We ran HSE06 on Lu2CS (R-3m) and found that its formation energy is -1.45 eV/atom.

When Mg2NbN3 (C2/m) is calculated with PBE, the formation energy is -0.99 eV/atom.

We ran r²SCAN on Ca5Ni2N6 (I4/mmm) and found that its formation energy is -0.75 eV/atom.

We ran r²SCAN on Y2Mg5Ga2 (Amm2) and found that its formation energy is -0.27 eV/atom.

We ran r²SCAN on Zr2Cr3Si3H (P4/nmm) and found that its formation energy is -0.50 eV/atom.

When CsWMoCl7 (P21) is calculated with r2SCAN+U+rVV10, the formation energy is -1.43 eV/atom.

We ran r²SCAN on CaGeSi3 (R3m) and found that its formation energy is -0.28 eV/atom.

When Ba3P2 (Immm) is calculated with PBE, the formation energy is -0.96 eV/atom. In the lab, Ba3P2 (phase not stated) shows a formation enthalpy of -118 kcal/mol (298 K).

We ran r2SCAN+rVV10 on TlLuMg3S5 (Pmm2) and found that its formation energy is -1.66 eV/atom.

When MoSCl3 (C2/c) is calculated with r2SCAN+D4, the formation energy is -1.04 eV/atom.

When MgVO3 (P-1) is calculated with r2SCAN+rVV10, the formation energy is -2.84 eV/atom.

When Zr6NiGa2 (P-62m) is calculated with r²SCAN, the formation energy is -0.44 eV/atom.

We ran PBE on TmIr3B4 (P63/m) and found that its formation energy is -0.55 eV/atom.

When Li7Co4O12 (C2) is calculated with r2SCAN+U, the formation energy is -1.54 eV/atom.

We ran r2SCAN+rVV10 on RbAuBr2 (I4/mcm) and found that its formation energy is -1.05 eV/atom.

When LaAu3O3 (R-3c) is calculated with r²SCAN, the formation energy is -1.33 eV/atom.

When KCu5S3 (P2/m) is calculated with r2SCAN+rVV10, the formation energy is -0.45 eV/atom.

We ran PBE+D3 on cubic dinitrogen tetroxide (NO2) and found that its formation energy is -0.29 eV/atom.

When Li4Rh2Cd3Sn (R3m) is calculated with r2SCAN+rVV10, the formation energy is -0.30 eV/atom.

We ran r2SCAN+U+rVV10 on LiTiCl3 (R32) and found that its formation energy is -1.93 eV/atom.

We ran r²SCAN on NaLi2MgF5 (Cmcm) and found that its formation energy is -3.31 eV/atom.

We ran r²SCAN on SrAgO2 (P4/mmm) and found that its formation energy is -1.66 eV/atom.

We ran r²SCAN on Na3GaH6 (Cc) and found that its formation energy is -0.19 eV/atom.

When MgH(BH4) (P61) is calculated with r²SCAN, the formation energy is -0.23 eV/atom.